Simulation summary

| formula | system | functional | remark | energetically most favorable coverage on a per-molecule basis (out of 2.07, 2.58 and 3.45) [molecules/nm²] |
|---|---|---|---|---|
| bare anatase TiO2(101) | ordered monolayer of the sulfonic acid C10H5F17O3S (R-SO3H → RSO3* + H*, R = 1H,1H,2H,2H-perfluorodecyl, H* on a surface anion) | optB88-vdW on rev-vdW-DF2 geometries | this kind of calculation missed its lab check | 2.58 |